Formula & Theory & Remark & Result \\
\hline
orthorhombic scandium digermanide (010) on top of orthorhombic antiperovskite Ba$_3$GeO(010) & r²SCAN+rVV10 & this method failed a lab check: work of separation & ideal work of separation 1.26 J/m² \\
hexagonal tungsten disulfide (0001) on top of rhombohedral SrNiF$_6$(11$\bar{2}$0) & r²SCAN+rVV10 & - & ideal work of separation 0.370 J/m²; shortest nearest-neighbor distance across the interface 2.83 Å; potential step due to the interface dipole -2.17 eV \\
hexagonal LaCu$_2$(10$\bar{1}$1) on top of tin selenide (010) (Cmcm) & r²SCAN+rVV10 & this method failed a lab check: work of separation & ideal work of separation 1.22 J/m² \\
face-centered cubic thorium(111) on top of cubic tantalum nitride (100), coincidence cell 2 & r²SCAN+rVV10 & - & ideal work of separation 2.66 J/m²; shortest nearest-neighbor distance across the interface 2.48 Å; ΔΦ (film relative to the substrate) 0.604 eV \\